DFT results

crystal  space group  theory  result
trigonal In2GaAsSb2  #156  SevenNet-0+D3(BJ) (machine-learned potential)  elastic stiffness coefficient c44 12.98 GPa; ν (Hill average) 0.361; empirically predicted hardness HV 2.046 GPa; polycrystalline longitudinal elastic wave velocity vl 3.343 km/s; shear sound speed (polycrystalline) 1.559 km/s; elastic Debye temperature θD 166.9 K
cubic PdGeTe  #216  AM05  elastic stiffness coefficient c44 16.66 GPa; ν (Hill average) 0.392; polycrystalline longitudinal elastic wave velocity vl 3.876 km/s; shear sound speed (polycrystalline) 1.633 km/s; elastic Debye temperature θD 196.6 K
tetragonal MgAgVO4 (magnesium silver vanadium oxide)  #82  PET-OMat-S (machine-learned potential)  elastic stiffness coefficient c44 20.47 GPa; ν (Hill average) 0.332; polycrystalline longitudinal elastic wave velocity vl 4.455 km/s; shear sound speed (polycrystalline) 2.232 km/s; elastic Debye temperature θD 295.6 K
Cd3ZnSTe3  P3m1  Stillinger-Weber (force field)  elastic stiffness coefficient c44 20.59 GPa; ν (Hill average) 0.296; polycrystalline longitudinal elastic wave velocity vl 3.752 km/s; shear sound speed (polycrystalline) 2.020 km/s; elastic Debye temperature θD 215.8 K